Calculated properties

Q: What does DFT (r2SCAN) give for a pair made of Mg incorporated on the Ga sublattice and P incorporated on the N sublattice in GaN (ground-state structure at each charge state q) (remark: the pair may not be bound; not checked against measurements)?
A: The lowest principal value of the elastic dipole (positive if it expands the crystal) (charge -1, Fermi level at the valence band top) is 19.8 eV, the middle principal value of the elastic dipole (positive if it expands the crystal) (charge -1, Fermi level at the valence band top) is 20.7 eV and the highest principal value of the elastic dipole (positive if it expands the crystal) (charge -1, Fermi level at the valence band top) is 20.7 eV.